Computed values

V5MnNi2 (P-4m2); r2SCAN; maximum local magnetic moment 2.77 μ_B; magnetic polarization J 0.00 T; magnitude of the spin polarization at the Fermi level 0.00 %
Zr5O2N4I4 (P-3m1); r²SCAN+rVV10; magnetization M 0.0 μB/atom